{"formula": "TiN (titanium nitride)", "sg": "Fm-3m, #225", "case": "random distribution of nitrogen vacancies, 12% of N sites, equivalent to 5.8 per 100 total lattice sites", "xc": "LDA on PBEsol geometries", "Fermi-level DOS per atom [states/(eV atom)]": 0.42}
{"formula": "NiSi2", "sg": "Fm-3m", "case": "randomly placed interstitial H atoms, 12.1 per 100 lattice sites", "xc": "r²SCAN on PBEsol geometries", "remark": "many defects may have changed form on relaxing; not fully relaxed", "Fermi-level DOS per atom [states/(eV atom)]": 0.23}